DFT results

| Formula | Space group | Functional | Result |
|---|---|---|---|
| tetragonal Ge3IrNi4Y2 | No. 115 | r²SCAN | bare plasma frequency ω_pl 4.06 eV; v_F,rms 3.49 ×10⁵ m/s; electrical resistivity times electron MFP 11.2 ×10⁻¹⁶ Ω m²; minimum plasma energy ħω_p 2.23 eV; highest plasma frequency ω_p in any direction 4.71 eV; best-axis ρλ 8.71 ×10⁻¹⁶ Ω m² |
| tetragonal Ba4MnSb4 | No. 137 | HSE | calculated energy gap 0.00 eV |
| trigonal CaCoNpO6 | No. 163 | r2SCAN+U | abs(C_Q) for Co 22.8 MHz; highest-frequency Co NQR line 4.89 MHz; EFG tensor eigenvalue V_zz for Np 28.9 ×10²¹ V/m²; EFG asymmetry parameter η at the Np site 0.00; EFG tensor eigenvalue V_zz for O 5.51 ×10²¹ V/m²; EFG asymmetry parameter η at the O site 0.97 |
| hexagonal BRh3SiY | No. 187 | r²SCAN | EFG tensor eigenvalue V_zz for B -0.73 ×10²¹ V/m²; EFG asymmetry parameter η at the B site 0.00; abs(C_Q) for B 0.714 MHz; highest-frequency B NQR line 0.357 MHz |
| monoclinic CFe2Si2Sr2 | No. 12 | HSE | calculated energy gap 0.00 eV |
| monoclinic Cl3CsLiTl | No. 11 | r2SCAN+SOC | hole-band spin splitting 0.00 meV; valence-band linear Rashba/Dresselhaus spin-splitting coefficient 0.00 eV Å; spin splitting of the conduction band 0.00 meV; CB spin-splitting coefficient α 0.00 eV Å |
| monoclinic CeNa3Rh2Se6 | No. 12 | r²SCAN | net spin moment 0.08 μB/atom |
| ScHf3Co2 | Pmc21 | r²SCAN | ε_2 at 3 eV excluding the intraband (Drude) term 20; ε_2 at 5 eV excluding the intraband (Drude) term 9.3 |
| tetragonal CGeMnSc2 | No. 123 | r²SCAN | ε_2 at 3 eV excluding the intraband (Drude) term 14; ε_2 at 5 eV excluding the intraband (Drude) term 8.2 |
| orthorhombic Fe4Ge4Sc3 | No. 71 | r²SCAN | resistivity × MFP, worst axis 35.1 ×10⁻¹⁶ Ω m² |
| monoclinic AgCa2Cu2 | No. 15 | r²SCAN | real part of the relative permittivity at 633 nm -10; imaginary part of the dielectric function at 633 nm 9.3 |
| MgCr2S4 | P-3m1 | r2SCAN+rVV10 | average volume per atom 17.4 A^3/atom |